With MACE-MPA-0 (machine-learned potential), we obtain for a sheet of Bi2Te2Se (+2.4% biaxial strain in its plane) a strain energy of 7.811 meV/atom and a mean normal membrane stress (tension positive) of 1.508 N/m.